Computed values

Task: estimate the hybrid DFT (HSE06) result for InAsF6 (R-3).
Answer: electronic permittivity 2.47, refractive index 1.57, birefringence 0.014, reflectance below the gap 0.049 and electronic polarisability 9.51 Å³ per formula unit

Task: estimate the r²SCAN+U and PBEsol+U result for Ti2VO5 (C2/c).
Answer: strongest infrared line 444 cm-1, strongest infrared line's intensity 2068 km/mol, total infrared intensity 13190 km/mol and highest polar longitudinal frequency 773 cm-1

Q: What does r²SCAN+U give for La2CoCrO6 (R-3)?
A: The formation energy is -2.87 eV per atom.

Q: What does DFT (r2SCAN) give for tugtupite (Na₄BeAlSi₄O₁₂Cl)?
A: The highest phonon frequency is 1157 cm-1, the mean phonon frequency is 465 cm-1, the Debye temperature of the mean phonon frequency is 892 K, the widest phonon gap is 138 cm-1, the zero point energy is 86.4 meV/atom and the isochoric specific heat at 298 K is 0.824 J/(g K).

Task: estimate the HSE06 + SOC result for holes in Ag2HgSiTe3Se (Cm).
Answer: highest power factor over relaxation time (with a coefficient of at least 100 microvolt per K, 300 K) 3.2 ×10¹⁰ W/(m K² s) and highest power factor over relaxation time (with a coefficient of at least 100 microvolt per K, 600 K) 20 ×10¹⁰ W/(m K² s)

Q: What does r²SCAN+rVV10 give for chalcopyrite LiInSe₂?
A: The energy above hull is 0.0 meV/atom, the cohesive energy is 3.44 eV/atom and the density is 4.49 g/cm³.
In the lab, LiInSe2 (orthorhombic, Pna21) shows a density of 4.47 g/cm³.

Task: estimate the HSE06 + SOC result for free holes in BaYF₅ (C2/c, no. 15) (remark: The holes are so heavy that they may hop rather than move in bands, which the calculation assumes).
Answer: highest power factor over relaxation time (300 K) 6.8 ×10¹⁰ W/(m K² s), highest power factor over relaxation time (600 K) 9.9 ×10¹⁰ W/(m K² s) and highest power factor over relaxation time (900 K) 10 ×10¹⁰ W/(m K² s)

Task: estimate the DFT (r2SCAN) result for CaMg₂F₆ (C2/m, no. 12).
Answer: static dielectric constant 6.0

Task: estimate the PBEsol + SOC result for PdSb2 (Pa-3).
Answer: electron phonon coupling lambda 0.29, three lowest branches share of lambda 24 %, superconducting temperature 0.00 K, superconducting temperature anisotropic 0.00 K, Sommerfeld coefficient with phonon enhancement 2.7 mJ/(K² mol of formula units) and states of both spins at Fermi level 0.30 per eV per atom
Measurements on it find a superconducting temperature of 1.25 K.

Q: What does DFT (r2SCAN) give for Rb4Mg3H10 (Cmce)?
A: The rms displacement along one axis at 0 K (Rb) is 0.054 Å, the rms displacement along one axis at 0 K (Mg) is 0.061 Å and the rms displacement along one axis at 0 K (H) is 0.154 Å.

Q: What does DFT (r2SCAN) give for InGa₃O₆ (Cm, no. 8)?
A: The electron Frohlich coupling is 1.49, the electron polaron binding is 86 meV, the electron polaron mass is 0.33 m_e, the hole Frohlich coupling is 5.53 and the mean longitudinal polar phonon is 57 meV.

Q: What does r²SCAN+rVV10 and r²SCAN give for MgZnTe₂ (Pmc2₁, no. 26)?
A: The electron Frohlich coupling is 0.422, the electron polaron binding is 13 meV, the electron polaron mass is 0.19 m_e, the hole Frohlich coupling is 0.866, the hole polaron binding is 26 meV and the mean longitudinal polar phonon is 30 meV.